Simulation summary

| Formula | Space group | System | Theory | Remark | Result |
|---|---|---|---|---|---|
| vanadium ditelluride (VTe2) | - | two-dimensional structure | DFT-PBE | - | net magnetic moment μ 0.33 μ_B/atom |
| GeSb2Se2Te2 | - | two-dimensional structure, both in-plane lattice constants changed by +2.4% | DFT-PBE | doubtful: the gap is so narrow that the bands may be crossed or inverted | theoretical lowest direct band-gap energy E_dir 0.307 eV |
| ZnAu3 | R-3m | - | DFT (LDA) | - | theoretical energy gap 0.00 eV |
| ordered Ge1.5Si1.5N4 | Pm | - | PET-OMat-S (machine-learned potential) | - | volume 11.6 Å^3/atom |
| CdMgV2O7 | C2 | - | DFT (LDA) | doubtful | mean NN distance 1.759 Å; cell length a 6.695 Å; unit cell dimension b 8.560 Å; cell length c 4.879 Å |
| NiPtCo6 | P-6m2 | uniaxially strained by +1.6% along [0001] | DFT-r2SCAN | - | net magnetic moment μ 1.49 μ_B/atom |
| ordered WS1.5Se0.5 | P3m1 | pressure: 4.5 GPa | DFT (LDA) | - | volume 16.5 Å^3/atom |
| ordered Ba0.5Sr0.5ZrO3 | P4/mmm | +1.2% (001) biaxial strain | DFT-PBEsol | - | volume 14.7 Å^3/atom |